Simulation summary

KFeRhS3 [P21/m] | r²SCAN | ⟨V_Bader⟩(K) 21.0 Å3 | ⟨V_Bader⟩(Fe) 11.3 Å3 | ⟨V_Bader⟩(Rh) 14.3 Å3 | ⟨V_Bader⟩(S) 25.4 Å3
hexagonal Ho3(SeO3)4F [P6_3mc] | HSE (remark: 4f levels left out) | theoretical minimum direct band gap 5.44 eV
orthorhombic RaBiO2Br [Cmcm] | r2SCAN+rVV10 | formation energy -2.1 eV per atom
MnCo3Pt12 [P4/mmm] | r2SCAN+SOC | MAE/V -0.47 MJ/m³ | anisotropy energy E_ani -0.17 meV per magnetic atom | spin-only saturation magnetization μ₀M_s 0.70 T
triclinic KYHP3O10 [P-1] | r²SCAN | volume 13 Å³/atom
cubic Y12Ni6Ga [Im-3] | r²SCAN | volume magnetization μ0M 0.045 T | spin polarization ratio at the Fermi level -5 %
orthorhombic Sr4BiSbO [Cmcm] | r2SCAN+rVV10 | shortest Sr–O bond length 2.49 angstrom | shortest Sr–Sb bond length 3.33 angstrom | shortest Sr–Bi bond length 3.39 angstrom
C10H10HgI2N4 [P-1] | r2SCAN+rVV10 shifted to the HSE06 gap | theoretical absorption onset relative to the band gap 0.07 eV | photon energy hν at the 10 per micron onset of direct absorption 2.60 eV | direct contribution to the absorption coefficient at 589 nm 0.00 per μm | theoretical maximum power conversion efficiency of a 0.5 μm thick solar cell from direct absorption 13.6 %